- antipolar orthorhombic (Pbca) ZrO2 with Sn on 3.12% of cation sites and uncompensated O vacancies on 1.56% of O sites, zero stress, one Zr31SnO63 special quasirandom structure (SQS): LDA (remark: not checked against measurements) shortest edge of the pseudocubic cell 4.976 Å, middle edge of the pseudocubic cell 5.043 Å, longest edge of the pseudocubic cell 5.218 Å
- atomic O adsorbed on amorphous InGaZnO4 with 6.9 OH per nm², coverage 0.86 per nm²: HSE06-D3//r2SCAN+rVV10 (remark: not checked against measurements; one small patch, and a learned potential made the glass; the surface is metastable, as it has a lower form; a bond of the surface opens) adsorption energy (negative if bound) -2.09 eV, adsorption energy (against half a free O2 molecule) 0.63 eV
- bare m-ZrO2(-111) surface, surface O atom (bonded to 4 Zr; 2.1 Å below the surface's top heavy atom; one of 6 alike): PBEsol ΔSCF on r2SCAN+rVV10 geometries (remark: its lab check passed, but had no case like this) core-level O 1s binding energy (from the vacuum level, calibrated to one measured line) 535.25 eV, core-level O 1s binding-energy shift (relative to the substrate's own line) -0.09 eV
- Zn(C2H5)Cl* → Zn(C2H5)* + Cl* on Ni(111): RPBE//rev-vdW-DF2 (remark: no saddle, as the path falls straight to the products; a reactant or product has no intact minimum) energy of the proposed path's top relative to the gas-phase reactant -0.60 eV
- normal O site near the interface of an amorphous Al2O3 film on amorphous In3GaZn2O8, 1.1 Å into the amorphous In3GaZn2O8 from interface 1, total charge +1, reaction: O-H → H on another O, sought towards the channel's middle: HISS (remark: one path at one site in one model; may include a change elsewhere in the stack; not checked against measurements) forward barrier 2.04 eV, reverse barrier 0.58 eV, reaction energy (final less initial state) 1.47 eV
- wurtzite aluminium nitride (space group P63mc), Vac_Al–H_i pair, charge 0, spin 1, about Cs symmetry, nucleus: Al with 4 N at 1.87 to 1.89 Å, 1.89 Å from the atom with the most spin, mean of 2 alike: HSE06 (remark: the isotropic part lacks core polarization) principal ²⁷Al hyperfine value (smallest in size) -10.1 MHz, principal ²⁷Al hyperfine value (middle in size) -12.4 MHz, principal ²⁷Al hyperfine value (largest in size) -12.8 MHz
- baddeleyite-type hafnium(IV) oxide, Mn_Hf, charge +1, spin 2, about C1 symmetry, nucleus: O with 1 Mn at 1.84 Å and 2 Hf at 2.09 to 2.15 Å, 1.84 Å from the atom with the most spin: HSE06 (remark: the ground state is unsure) net p spin on the atom (in its PAW sphere) -0.001 electrons
- a-SiO2 with OH coverage of 4.1 nm⁻², N atom (in a molecule with no bond to the surface; bonded to 2 C and Si) of intact adsorbed SiH2(NEt2)2, surface coverage 0.69 nm⁻²: r2SCAN ΔSCF on r2SCAN+rVV10 geometries (remark: not checked against measurements; one small patch, and a learned potential made the glass; the surface is metastable, as it has a lower form) core-level N 1s binding-energy shift (relative to N bonded to 2 C and Si in gaseous SiH2(NEt2)2) -0.02 eV, initial-state part of the N 1s shift (relative to N bonded to 2 C and Si in gaseous SiH2(NEt2)2) 0.70 eV, final-state (screening) part of the N 1s shift (relative to N bonded to 2 C and Si in gaseous SiH2(NEt2)2) -0.72 eV
- 4H-carborundum (space group P63mc), N_i, 4H polytype, charge +1, C1 but nearly Cs symmetry, local vibrational mode: the 3rd highest of 3, in a phonon gap: r²SCAN share of the mode's kinetic energy (on the defect's N) 0.17, share of the mode's kinetic energy (on a C 1.32 Å from the defect's N) 0.15, share of the mode's kinetic energy (on a Si 1.74 Å from the defect's N) 0.11, share of the mode's kinetic energy (on a nearby Si, the higher in share of 2 such) 0.09, share of the mode's kinetic energy (on a nearby Si, the lower in share of 2 such) 0.09, share of the mode's kinetic energy (on a Si 1.76 Å from the defect's N) 0.08
- rutile TiO2 (102)[010] symmetric tilt grain boundary: r²SCAN (remark: not checked against measurements) work of cleaving the perfect crystal on the boundary's planes 3.80 J/m²
- Ru(C2H5)* + O* -> Ru(CH3CH)* + OH* on Ru (10-15): harmonic transition-state theory on optB88-vdW//rev-vdW-DF2 (remark: the same calculation in rev-vdW-DF2 missed its lab check on barriers) log10 of the forward rate constant in s⁻¹ (200 °C, per site at unit coverages) 1.3, log10 of the forward rate constant in s⁻¹ (300 °C, per site at unit coverages) 3.3, log10 of the forward rate constant in s⁻¹ (400 °C, per site at unit coverages) 4.7, log10 of the backward rate constant in s⁻¹ (300 °C, per site at unit coverages) 4.0
- substitutional P at the Ti site 4.0 Å below the Al-terminated Al3Ti(110) surface, P shifts off the site during geometry optimization: RPBE on rescaled rev-vdW-DF2 geometries (remark: the same calculation in rev-vdW-DF2 missed its lab check on pure metals) substitution energy (P taken from gaseous PH3 minus 3/2 H2, Ti returned to solid Ti) 1.82 eV
- c-diindium trioxide, O_i, spin magnetic moments of 1 and 0 μB in charge states +1 and 0, respectively: r²SCAN (remark: such values missed their lab check) effective phonon energy (charge +1, along the +1/0 configuration coordinate) 29 meV, relaxation energy (charge 0, from the geometry of charge +1) 1.11 eV, Huang Rhys factor (charge 0, from the geometry of charge +1) 29, effective phonon energy (charge 0, along the +1/0 configuration coordinate) 35 meV
- oxygen-deficient wurtzite Zn0.67Mg0.33O (6.25% of O sites vacant, no charge compensation), stress-free, Zn32Mg16O45 SQS supercell, one configuration, monodomain: r²SCAN (remark: not checked against measurements) piezoelectric constant e33 1.29 C/m², piezoelectric constant e31 -0.52 C/m², piezoelectric constant e15 -0.35 C/m², piezoelectric constant e31,f of a clamped film -1.18 C/m²
- Ti-terminated rock-salt TiN(111) / MnP-type NiSi(010) junction, stacking from bottom to top, 15:4 coincidence cell, strain ≤ 3%, close-packed rows rotated by 6° from one crystal to the next: LAK + Landauer transport (remark: the same calculation in r2SCAN missed its lab check on sharp joins of pure metals; an idealized interface) specific resistance 2.15 fΩ m², mean electron reflection probability (incident from the lower TiN) 77.5 %, mean electron reflection probability (incident from the upper NiSi) 48.6 %, Landauer conductance per area 0.2937 ×10¹⁵ S/m²
- free-standing GaS monolayer with an Ga adatom: HSE06 (remark: such values missed their lab check) transition level above valence band (+1/0) 2.51 eV, transition level below conduction band (+1/0) 0.73 eV, transition level relative to the vacuum level (+1/0) -4.27 eV, transition level above valence band (0/-1) 2.63 eV, transition level below conduction band (0/-1) 0.60 eV, transition level relative to the vacuum level (0/-1) -4.14 eV
- InAs:Te (F-43m, N_Te = 2.8×10²⁰ cm⁻³, 1.56% of As sites), periodically repeated neutral impurity, at the pure host's r2SCAN+rVV10 lattice constants, SOC not included: LAK on r2SCAN geometries (remark: the same calculation in HSE06 missed its lab check) rise of the absorption edge (undoped host with as many electrons in rigid bands) 1.153 eV, optical effective mass (undoped host with as many electrons in rigid bands) 0.242 m_e, unscreened plasma energy (undoped host with as many electrons in rigid bands) 1.26 eV
- outward diffusion of O at the Al/Rh-terminated RhAl(110) surface, the most weakly bound atom of an adsorbed layer of 5.3 O atoms/nm² (4 per cell), with the others left on the surface, from its most stable site 2.15 to 4.3 Å deep to that up to 2.15 Å deep: BEEF-vdW on rescaled rev-vdW-DF2 geometries (remark: not checked against measurements) overall barrier (without zero-point energy) 0.18 eV
- orthorhombic Zr2Al3 (space group Fdd2): rev-vdW-DF2 highest phonon frequency, without LO-TO splitting 376 cm-1, zero-point energy 0.041 eV/atom, vibrational entropy at 298 K per mole of formula units 134.9 J/(mol K)
- gas-phase reaction Hf(MeCp)2Me(OMe) + H2O → Hf(MeCp)2Me(OH) + MeOH: ωB97M(2)//PBE0-D3(BJ) (remark: not checked against measurements; the barrier from the reactants' complex may be much higher) activation enthalpy at 298 K (one step, from separated reactants) 20.1 kJ/mol
- oxygen vacancy near the Si4O5N2/Si(001) interface, site in the amorphous Si4O5N2 film, 0.6 Å off interface 1, CN = 2 (Si): HSE06 (remark: one site in one model; one charge is only metastable; this method missed its lab check) vertical level above valence band of Si (charge -2 to -1) 0.95 eV, relaxation energy after the vertical transition (charge -2 to -1) 0.99 eV, mass-weighted displacement ΔQ between the charge states (-1/-2) 2.5 amu^½ Å
- dissociative electron attachment to gas-phase MoF5(OH) yielding F⁻ and MoF4(OH): ωB97M-V//ωB97X-D3(BJ) (remark: not checked against measurements) thermochemical threshold energy at 0 K -0.01 eV
- Si27C18O45H54 supercell representing low-k OSG (SiCOH) with 2 terminal methyls per 3 Si, reaction Si-CH3 + NH3 → Si-NH2 + CH4 of one molecule with one Si-CH3 bond, one representative site, d(Si–C) = 1.84 Å, attacked Si bound to 3 O + 1 C, leaving C to 3 H + 1 Si, ∠Si–C–X = 109°, 111°, 113°: r2SCAN+rVV10 (remark: not checked against measurements; the glass is a bond-switching model) energy of the molecule beside the bond before it reacts (relative to the free gas and the empty glass) -0.32 eV
- erbium-doped wurtzite AlN (41.7% of cation sites), zero stress, one Al28Er20N48 special quasirandom structure (SQS): HSE06 longitudinal sound speed along c at open circuit 6.15 km/s